Simulation summary

We ran r2SCAN+rVV10//rev-vdW-DF2 on the transfer of one chlorine atom from adsorbed Mo(NH)(OH)Cl to the Mo/N-terminated β-Mo2N(001) surface to leave adsorbed Mo(NH)(OH) (remark: the same calculation in rev-vdW-DF2 missed its lab check) and found that its barrier height from the adsorbed reactant to the transition state is 0.11 eV.

When Ag(H2O)5+ + NH3 = Ag(NH3)(H2O)3+ + 2 H2O (in water) is calculated with ωB97M-V/SMD//B3LYP-D4 with no outer waters (remark: this method missed its lab check; the method's mean absolute error on like measurements is 8.1 log units; a structure keeps a stray imaginary mode), the log10 of the stability constant at 25 °C is 6.9 and the standard Gibbs free energy change for the reaction at 25 °C is -39.6 kJ mol⁻¹.